Simulation summary

crystal & space group & case & functional & remark & result \\
\hline
Co6Cu & C2/m & Au substituting for Co (next to 10 Co and 2 Cu), 1 in 30 & r2SCAN & - & electronic DOS in a window of about ±0.4 eV centered on the Fermi energy 0.764 states/eV per atom; near-EF spin polarization -64.64 %; total spin magnetic moment of the cell 53.59 μ_B; highest spin magnetic moment among all atomic sites 1.967 μ_B \\
CaAg & Pm-3m & - & HISS & - & electronic DOS in a window of about ±0.4 eV centered on the Fermi energy 0.552 states/eV per atom \\
Fe9Se7S & F-43m & - & SOGGA & doubtful & electronic DOS in a window of about ±0.4 eV centered on the Fermi energy 0.930 states/eV per atom; near-EF spin polarization -54.86 %; highest spin magnetic moment among all atomic sites 1.857 μ_B \\
Al₁₂Ga₃Zn & P4/mmm, #123 & neutral point defect Al_Ga (site 1 of 2), periodic cell with 32 atoms & HSE06 & - & electronic DOS in a window of about ±0.4 eV centered on the Fermi energy 0.360 states/eV per atom \\
CuAl2-type NiTa₂ & - & - & HSE06 & - & electronic DOS in a window of about ±0.4 eV centered on the Fermi energy 0.675 states/eV per atom \\
RhRuSi₂Sr₂ & P-4m2, #115 & point defect Ge_Si, 25% Ge substitution & PBEsol & - & electronic DOS in a window of about ±0.4 eV centered on the Fermi energy 0.528 states/eV per atom \\
La₃Ru & Pnma, #62 & point defect Zr_La (site 1 of 2), 4.17% Zr substitution & r2SCAN & - & electronic DOS in a window of about ±0.4 eV centered on the Fermi energy 1.107 states/eV per atom \\
Sr2ZrAlO6 & Fm-3m & neutral Sr vacancy, 30-atom cell & r2SCAN & - & electronic DOS in a window of about ±0.4 eV centered on the Fermi energy 0.633 states/eV per atom \\
CaGeLi₂ & Fm-3m, #225 & neutral point defect V_Li, periodic cell with 64 atoms & PBEsol & - & electronic DOS in a window of about ±0.4 eV centered on the Fermi energy 0.072 states/eV per atom \\
SbTeY₂ & P4/mmm, #123 & point defect Ge_Sb, site fraction 1/8 & LDA & - & electronic DOS in a window of about ±0.4 eV centered on the Fermi energy 0.326 states/eV per atom \\
Ga₂Hf₆Ru & P-62m, #189 & point defect Pb_Ga, site fraction 1/6 & HSE12s & - & electronic DOS in a window of about ±0.4 eV centered on the Fermi energy 0.744 states/eV per atom \\
Ba2SrAg6 & P-31m & - & r2SCAN & - & electronic DOS in a window of about ±0.4 eV centered on the Fermi energy 0.391 states/eV per atom \\